Simulation summary

Calculations on SrMgCu2Zn2 (#164) (constrained to the SrMgAu2Zn2 lattice) with PET-OMat-S (machine-learned potential) (remark: without LO-TO splitting) yield a highest zone-center phonon frequency of 203 cm⁻¹.
Calculations on Pb3Sn2SeTe4 (I4mm) (at 1.5 GPa) with PET-OMat-S (machine-learned potential) (remark: without LO-TO splitting) yield a highest zone-center phonon frequency of 124 cm⁻¹.
Calculations on Cd2SnS3 (P-3m1) with LDA (remark: without LO-TO splitting) yield a highest zone-center phonon frequency of 259 cm⁻¹.
With r2SCAN, we obtain for GeTiO4 (#9) (+1% equibiaxial strain in (100)) (remark: without LO-TO splitting) a highest zone-center phonon frequency of 1022 cm⁻¹.
Calculations on AlSiTe3 (C2/m) (on the lattice of InSiTe3) with r2SCAN+rVV10 (remark: without LO-TO splitting) yield a highest zone-center phonon frequency of 496 cm⁻¹.
With HISS, we obtain for ScNbMoGa (#99) (remark: without LO-TO splitting) a highest zone-center phonon frequency of 293 cm⁻¹.
Calculations on K2La2SSe3 (#156) with r2SCAN (remark: without LO-TO splitting) yield a highest zone-center phonon frequency of 238 cm⁻¹.
With r2SCAN, we obtain for TiAu5 (#65) (under an applied pressure of 10 GPa) (remark: without LO-TO splitting) a highest zone-center phonon frequency of 229 cm⁻¹.